DFT results

Within r2SCAN meta-GGA, TiSi2 (space group #180) (C40 phase, under uniaxial tensile stress along [0001]) (remark: past the first instability in r2SCAN) is found to have a transverse strain (perpendicular to the load and to [2-1-10], at 12.5% tensile strain) of -0.8 %, a transverse strain (perpendicular to the load and to [2-1-10], at 15% tensile strain) of -0.9 %, a transverse strain (perpendicular to the load and to [2-1-10], at 17.5% tensile strain) of -1.0 %, a transverse strain (perpendicular to the load and to [2-1-10], at 20% tensile strain) of -1.3 %, a transverse strain (perpendicular to the load and to [2-1-10], at 22.5% tensile strain) of -1.5 % and a transverse strain (perpendicular to the load and to [2-1-10], at 25% tensile strain) of -1.8 %.
The Cu_Ga-O_As associate in GaAs (charge -1, atom: As with 1 Cu at 2.30 Å and 3 Ga at 2.41 to 2.43 Å, 2.3 Å from the defect) was studied in HSE06 ΔSCF on r2SCAN geometries (remark: such values missed their lab check; one k-point can split like atoms by about 0.3 eV), where its core-level As 3d binding-energy shift (relative to the perfect crystal) equals -0.74 eV.
substitutional Hf on the Ir site in amorphous Ir45Ta55 (averaged over sites) was studied in RPBE on r2SCAN geometries (remark: not checked against measurements; a learned potential made the glass; only 2 sites gave a value), where its substitution energy (against bulk Hf and bulk Ir) equals 0.90 eV.
Within rev-vdW-DF2, the reaction SiH3CH3* → SiH2CH3* + H* on Ni-terminated δ-Ni2Si(100) (axes b < a < c) precovered with 7.6 CH3 per nm² (1.05 nm² cell) (remark: this method missed its lab check on clean surfaces' barriers; the layer rearranges into a higher form than its reference, and a lower one may exist; the search may have missed a lower arrangement of the layer; getting through the layer probably has a higher barrier; it binds differently on the clean surface) is found to have an energy of the transition state less that on the clean surface, both relative to the gas of 1.88 eV.